Simulation summary

When Ag substituting for Zr in ZrSiO4 (I41/amd) (1 in 6) is calculated with DFT (PBEsol), the substitution energy is 14.12 eV.
When Sn substituting for Al in Ca2MgAl3 (R-3m) (1 in 24) is calculated with DFT (LDA), the DOS near EF (about ±0.4 eV) is 0.542 states/eV per atom.
When a neutral sulfur-site vacancy (site 2 of 5) in a sheet of Sn₄GeS₅Se₅ (cell size N_atoms = 30) is calculated with HSEsol (remark: doubtful), the E_vac − E_VBM is 6.60 eV.
We ran rigid-ion Morse (force field) on Sr₄SnSiO₈ (F222) and found that its isotropic shear modulus μ (Hill approximation) is 19.58 GPa, its E_VRH is 53.14 GPa, its highest Γ-point phonon frequency of the simulation cell is 851.9 1/cm, its mixing enthalpy with respect to Fddd Sr₂SiO₄ and Fddd Sr₂SnO₄ is 16.65 meV/atom, its ν (Hill average) is 0.357 and its longitudinal sound speed in the polycrystalline material is 4.514 km s⁻¹.
We ran rev-vdW-DF2 on a two-dimensional structure of SiSb₂Te₄ (R3̄m) (1 monolayer) and found that its hole eff. mass (directional harmonic avg.) is 0.362 mₑ.
We ran DFT (r2SCAN) on the (100) In₅P₄As surface (I4̄) (d_slab = 14.0 Å) and found that its EA is 3.53 eV.
We ran hybrid DFT (HSE06) on a neutral sodium antisite on the iron site in sodium actinium iron hydride NaAcFeH₆ (P3m1) (cell size N_atoms = 54) and found that its total spin moment ms of the cell is 1 μ_B and its maximum atom-resolved spin moment is 0.563 μ_B.
We ran optB88-vdW on the La-Ni-Au compound LaNi₄Au (P6̄m2) and found that its DOS near EF (about ±0.4 eV) is 1.067 states/eV per atom, its spin polarization near the Fermi level is -15.45 % and its maximum atom-resolved spin moment is 0.159 μ_B.
When Zr₄SO₃H₄Br₄ (R3m) is calculated with r2SCAN+D3(BJ), the ρ_calc is 4.879 g cm⁻³, the mean nearest-neighbour distance is 2.212 Å, the unit cell dimension a is 6.838 Å, the c is 19.38 Å, the average bond length from S to its 6 closest atoms is 2.615 Å and the average bond length from O to its 6 closest atoms is 2.239 Å.
When the (11-20) surface of Pt2Zn4AlSi (P-6m2) (8.4 Å film) is calculated with DFT (r2SCAN), the work function Φ is 4.68 eV.
We ran DFT (r2SCAN) on the Ba-Sr-Ag-Bi compound BaSrAgBi (F4̄3m) and found that its mean atomic volume is 34.9 Å3/atom.
When the (010) Pd₅NiGeSi₂ surface (Amm2) (d_slab = 11.3 Å) is calculated with HSE03, the work function Φ is 4.64 eV.
When the (110) surface of Zn-Sn-Bi compound ZnSnBi₂ (I4̄2d) (d_slab = 4.6 Å) is calculated with DFT (r2SCAN), the EA is 4.11 eV.
When a gallium-on-germanium substitution (next to 6 Ni and 3 Pd) in palladium nickel germanide PdNiGe (P31m) (1 in every 9 substituted) is calculated with DFT (r2SCAN), the substitution energy is 0.13 eV.
We ran hybrid DFT (HSE06) on the (101) surface of CaWO4 (I41/a) (4.7 Å film) and found that its mean nearest-neighbour distance is 1.848 Å, its film thickness measured between the outermost atomic centers is 4.320 Å and its minimum distance between any two atoms is 1.752 Å.
When a (101) film of CaCu4Zn2 (about 8 Å thick (on the ordered crystal's own axes)) is calculated with hybrid DFT (HSE06), the work function Φ is 4.25 eV.